First-principles data

Ti3InN4 (Pm-3m) (on the lattice of Hf3InN4) was studied in MACE-MPA-0 (machine-learned potential), where its shear modulus (Hill average) equals 74.49 GPa, its Young's modulus (Hill average) equals 187.2 GPa, its elastic constant C11 equals 187.3 GPa, its elastic constant C12 equals 98.77 GPa, its elastic constant C44 equals 105.5 GPa and its Poisson's ratio (Hill average) equals 0.257.
FePd2Pt (Pmmm) was studied in EAM (force field), where its shear modulus (Hill average) equals 64.44 GPa, its Young's modulus (Hill average) equals 176.6 GPa, its Poisson's ratio (Hill average) equals 0.370, its longitudinal speed of sound in a polycrystal equals 4.744 km/s, its transverse speed of sound in a polycrystal equals 2.152 km/s and its elastic Debye temperature equals 300.9 K.
Experimentally, SiC (6H, P63mc) has a Young's modulus of 437 GPa (ceramic, hot pressed, 92% 6H with minor other polytypes, minimal porosity, flexure with strain gages). Experimentally, SiC (phase not stated) has a shear modulus of 170 GPa (ceramic, sintered plate, average of nine points, ultrasonic pulse-echo). Within r2SCAN meta-GGA, 2H-SiC (P63mc) is found to have a shear modulus (Hill average) of 202.4 GPa, a Young's modulus (Hill average) of 468.5 GPa, an elastic constant C11 of 535.5 GPa, an elastic constant C12 of 106.0 GPa and an elastic constant C13 of 47.45 GPa.
HfP2S6 (Fdd2) was studied in MACE-MPA-0 (machine-learned potential), where its shear modulus (Hill average) equals 4.53 GPa, its Young's modulus (Hill average) equals 11.78 GPa, its Poisson's ratio (Hill average) equals 0.300, its longitudinal speed of sound in a polycrystal equals 2.379 km/s, its transverse speed of sound in a polycrystal equals 1.271 km/s and its elastic Debye temperature equals 138.4 K.